Computed values

Within HSE, rhodium in an interstitial position in 4H-silicon carbide (P6_3mc, hexagonal) (4H polytype, charge +1, spin 1, about C3v symmetry, nucleus: Si with 4 C at 1.86 to 1.95 Å and 1 Rh at 2.57 Å, 2.57 Å from the atom with the most spin, mean of 3 alike) (remark: the ground state is unsure; the isotropic part lacks core polarization) is found to have a principal ²⁹Si hyperfine value (smallest in size) of -10.1 MHz, a principal ²⁹Si hyperfine value (middle in size) of -12.0 MHz and a principal ²⁹Si hyperfine value (largest in size) of -13.0 MHz.
Within HSE, the chromium–gold complex (Cr_i–Au_Si) in diamond cubic silicon (Fd-3m, cubic) (charge 0, spin 3/2, about C3v symmetry, nucleus: Si with 4 Si at 2.32 to 2.35 Å, 4.83 Å from the atom with the most spin, mean of 3 alike) (remark: may be spin-contaminated; sensitive to the k-mesh; the isotropic part lacks core polarization) is found to have a principal ²⁹Si hyperfine value (smallest in size) of -6.22 MHz, a principal ²⁹Si hyperfine value (middle in size) of -6.62 MHz and a principal ²⁹Si hyperfine value (largest in size) of -6.69 MHz.
A vanadium-for-silicon substitution in disilicon dinitride oxide (Cmc2_1, orthorhombic) (charge -1, spin 1, about C1 symmetry, nucleus: Si with 1 O at 1.64 Å and 3 N at 1.67 to 1.74 Å, 3.0 Å from the atom with the most spin, mean of 2 alike) was studied in HSE (remark: the isotropic part lacks core polarization), where its principal ²⁹Si hyperfine value (smallest in size) equals -11.0 MHz, its principal ²⁹Si hyperfine value (middle in size) equals -11.3 MHz and its principal ²⁹Si hyperfine value (largest in size) equals -13.5 MHz.
Within HSE, a technetium-for-silicon substitution in β-silicon nitride (charge +2, spin 1/2, about Cs symmetry, nucleus: Si with 4 N at 1.71 to 1.78 Å, 3.05 Å from the atom with the most spin) (remark: the isotropic part lacks core polarization) is found to have a principal ²⁹Si hyperfine value (smallest in size) of -24.1 MHz, a principal ²⁹Si hyperfine value (middle in size) of -24.4 MHz and a principal ²⁹Si hyperfine value (largest in size) of -31.9 MHz.